DFT results

When Y on Ru's site in amorphous Ru50Ta50 (mean over sites) is calculated with PBEsol on r2SCAN geometries (remark: the same calculation in r2SCAN missed its lab check; a learned potential made the glass; some hops end in hardly any well; only 2 sites gave a value; sites were chosen for an easy hop of the host's atom), the activation energy of the vacancy hop relative to that of Ru itself (difference in barriers minus vacancy binding) is -1.67 eV.

We ran PBEsol on r2SCAN geometries on Ag_Ru substitutional defect in amorphous Ru70Ta30 (mean over sites) (remark: the same calculation in r2SCAN missed its lab check; a learned potential made the glass; only 2 sites gave a value; sites were chosen for an easy hop of the host's atom) and found that its activation energy of the vacancy hop relative to that of Ru itself (difference in barriers minus vacancy binding) is -0.62 eV.

We ran RPBE on r2SCAN geometries on Ag_Ru substitutional defect in amorphous Ru80P20 (mean over sites) (remark: the same calculation in r2SCAN missed its lab check; a learned potential made the glass; sites were chosen for an easy hop of the host's atom) and found that its activation energy of the vacancy hop relative to that of Ru itself (difference in barriers minus vacancy binding) is -0.78 eV.

When Cu_Ru substitutional defect in amorphous Ru70Ta30 (mean over sites) is calculated with PBEsol on r2SCAN geometries (remark: the same calculation in r2SCAN missed its lab check; a learned potential made the glass; sites were chosen for an easy hop of the host's atom), the activation energy of the vacancy hop relative to that of Ru itself (difference in barriers minus vacancy binding) is -0.21 eV.

We ran r2SCAN on Al on Ru's site in amorphous Ru80P20 (mean over sites) (remark: this method missed its lab check; a learned potential made the glass; sites were chosen for an easy hop of the host's atom) and found that its activation energy of the vacancy hop relative to that of Ru itself (difference in barriers minus vacancy binding) is -0.65 eV.

We ran RPBE on r2SCAN geometries on Ru-site V in amorphous Ru50Ta50 (mean over sites) (remark: the same calculation in r2SCAN missed its lab check; a learned potential made the glass; only 1 site gave a value; sites were chosen for an easy hop of the host's atom) and found that its activation energy of the vacancy hop relative to that of Ru itself (difference in barriers minus vacancy binding) is 0.05 eV.

When Na_Ru substitutional defect in amorphous Ru50Ta50 (mean over sites) is calculated with PBEsol on r2SCAN geometries (remark: the same calculation in r2SCAN missed its lab check; a learned potential made the glass; only 1 site gave a value; sites were chosen for an easy hop of the host's atom), the activation energy of the vacancy hop relative to that of Ru itself (difference in barriers minus vacancy binding) is -1.28 eV.